First-principles data

Q: What does r2SCAN+rVV10 give for CuPS4 in C2/c, #15?
A: The ∂Eg/∂p is -110 meV/GPa, the calculated volume deformation potential of the band gap aV is 1.23 eV, the calculated V(∂Eg^dir/∂V) is 0.48 eV and the hydrostatic bulk modulus is 11.1 GPa.

Q: What does r2SCAN+rVV10 give for ordered HfSe1.5S0.5 in Pmn21, #31?
A: The ∂Eg/∂p is -66.5 meV/GPa, the calculated volume deformation potential of the band gap aV is 1.83 eV, the calculated V(∂Eg^dir/∂V) is 2.22 eV and the hydrostatic bulk modulus is 27.5 GPa.

Q: What does r²SCAN give for elpasolite Rb2KGaF6 in Fm-3m?
A: The ∂Eg/∂p is 135 meV/GPa, the calculated volume deformation potential of the band gap aV is -5.88 eV, the calculated V(∂Eg^dir/∂V) is -5.88 eV and the hydrostatic bulk modulus is 43.5 GPa.

Q: What does r2SCAN+rVV10 give for FeC6N2H4Br2 in Pmc21, #26?
A: The ∂Eg/∂p is -74.9 meV/GPa, the calculated volume deformation potential of the band gap aV is 1.08 eV, the calculated V(∂Eg^dir/∂V) is 0.67 eV, the fractional change in magnetic moment per fractional change in volume is 0.01 and the hydrostatic bulk modulus is 14.4 GPa.